Crystal	Symmetry	System	Theory	Remark	Result
diamond cubic Si	Fd-3m	Sn on Si's site next to a vacancy of Si, charge -1, spin 1/2, about C2h symmetry, nucleus: Si with 4 Si at 2.36 to 2.38 Å, 6.69 Å from the atom with the most spin, mean of 2 alike	HSE06	sensitive to the k-mesh; the isotropic part lacks core polarization	²⁹Si A-tensor principal component of least magnitude 4.10 MHz; ²⁹Si A-tensor principal component of second-largest magnitude 4.26 MHz; largest-magnitude principal component of A(²⁹Si) 5.91 MHz
an isolated pair of neutral Ni and Te atoms	-	lowest electronic state found, head-on collision, by centre-of-mass energy	scalar-relativistic Hartree-Fock	not checked against measurements	distance of closest approach at 1000 eV 0.627 Å; distance of closest approach at 3000 eV 0.4518 Å
clean MgO(100) surface	-	reaction Mg(acnac)* + Hacnac(g) → Mg(acnac)2* + H* (on O) (acnac = 4-iminopent-2-en-2-olate) at a top Mg atom (originally bonded to 5 O), 1.41 nm² slab cell	HSE06-D3(BJ)//r2SCAN+rVV10	not checked against measurements	ligand-uptake reaction energy -1.38 eV
a-InGaO (In:Ga = 1:5)	-	O atom (bonded to 3 Ga; 2.62 Å from the defect) at an O vacancy (charge 0; the missing O was bonded to 4 Ga; nearest metals Ga at 1.3 Å, Ga at 1.6 Å, Ga at 2.3 Å, Ga at 2.3 Å and Ga at 3.4 Å)	HSE06 on r2SCAN geometries	such values missed their lab check; a learned potential made the glass	NQCC C_Q for ¹⁷O 5.77 MHz